DFT results

Formula & Space group & Functional & Calculated excess of the least direct gap over the band gap by G0W0, before the exciton [eV] \\
\hline
NbLa2SiN5 & Ima2 & G0W0@r²SCAN & 0.10 \\